Computed values

DFT-r2SCAN run on Ta4PtZn2 (space group P6222) finished: energy of formation = -0.3 eV per atom
DFT-r2SCAN run on Rb2GeO3 (space group Cmc2_1) finished: energy of formation = -1.9 eV per atom